DFT results

Within r²SCAN+D3(BJ), S4SnV (R3m) (with the lattice vectors of SnMoS4) is found to have a near-Fermi-level density of states (DOS, window half-width ≈ 0.2 eV) of 0.158 states/eV per atom, an electron spin polarization in an energy window around E_F of 54.64 % and a highest spin moment of any atom of 1.116 μ_B.

Within HSE, Al3Ir2 (I4/mmm) is found to have a near-Fermi-level density of states (DOS, window half-width ≈ 0.2 eV) of 0.446 states/eV per atom.